Computed values

Q: What does r2SCAN with HSE06 band edges give for Tb on Ag's site in K2Ag4S3 [C2/m] (site 4i at 0.48 0 0.87, in the growth that favours it most) (remark: further charges may be stable)?
A: The formation energy with the Fermi level at midgap is 2.16 eV.

Task: estimate the r2SCAN with HSE06 band edges result for interstitial H in KS2O3 [Cc] (in the growth that favours it most).
Answer: ΔEf(q = +1) with the Fermi energy at the VBM -0.91 eV, ΔEf(q = 0) with the Fermi energy at the VBM 1.38 eV and ΔEf(q = -1) with the Fermi energy at the VBM 3.99 eV

Task: estimate the r2SCAN with HSE06 band edges result for the H_i defect in BaSbO2Cl [Cmcm, no. 63] (in the growth that favours it most).
Answer: ΔEf(q = +1) with the Fermi energy at the VBM -0.32 eV, ΔEf(q = 0) with the Fermi energy at the VBM 2.77 eV and ΔEf(q = -1) with the Fermi energy at the VBM 4.61 eV

Q: What does DFT (r2SCAN) give for the LaYCuSi3(010) surface [Fmmm, no. 69] (outermost layer half a layer of LaY, subsurface CuSi3)?
A: The E_surf is 1.8 J/m².

Task: estimate the DFT (r2SCAN) result for vacancy-assisted diffusion of substitutional zirconium on aluminum sites in aluminum nitride [P6_3mc, no. 186] (wurtzite, doubly negative).
Answer: energy barrier for three-dimensional migration 3.00 eV and maximum saddle-point energy of jumps in which the solute moves 0.88 eV

Q: What does r2SCAN+rVV10 on a learned potential's paths give for V_Rb migration in Rb6Cl5 [C2/m, no. 12] (ion charge: 1, path: the easiest)?
A: The Em is 0.55 eV.

Task: estimate the r2SCAN with HSE06 band edges result for the P_N defect in orthorhombic tantalum(V) nitride (site 8f at 0 0.31 0.07) (remark: further charges may be stable).
Answer: (0/+4) thermodynamic transition level above the valence band edge 1.77 eV and (0/+4) thermodynamic transition level below the conduction band edge 0.46 eV

Q: What does DFT (r2SCAN) give for the K2(OH)Br(001) surface [P2_1/m, no. 11] (outermost layer K, subsurface Br)?
A: The displacement of surface potassium atoms away from the middle of the slab is -0.14 Å.